DFT results

At the PBEsol level, Ni3ISn2N (R3m) (-1% uniaxial deformation along [1-100]) shows a length of lattice vector c of 12.36 Å, a crystal density of 7.748 g cm⁻³, a ⟨dNN⟩ of 2.096 Å, a smallest first-neighbour distance of tin of 2.258 Å, a longest Sn bond length in the first coordination shell of 2.723 Å and an average strain perpendicular to the loading direction of 0.341 %.

According to PBEsol, K3NaS2O8 (P-3m1) (-1.2% biaxial strain in the (10-10) plane) has a length of lattice vector c of 7.206 Å, a crystal density of 2.765 g cm⁻³, a ⟨dNN⟩ of 1.796 Å, a smallest first-neighbour distance of sodium of 2.330 Å, a longest Na bond length in the first coordination shell of 2.374 Å and a strain along the (10-10) plane normal of 0.756 %. Experimentally, unstrained K3NaS2O8 (glaserite, P-3m1) has a density of 2.65 g/cm³. Experimentally, unstrained K3NaS2O8 (P-3m1) has a = 5.67, c = 7.34 Å.